DFT results

formula; case; functional; minimum bond length from adsorbed-species nitrogen to surface ruthenium [angstrom]; maximum C-C bond length within the adsorbate [angstrom]; intramolecular C–N bond length of the adsorbed species [angstrom]
(CH₃)₃CNH₂(ads) on O-precovered Ru(0001) with an O areal density of 9.8 × 10^14 cm⁻²; 1.02 nm² of surface per periodic cell; rev-vdW-DF2; 2.25; 1.54; 1.52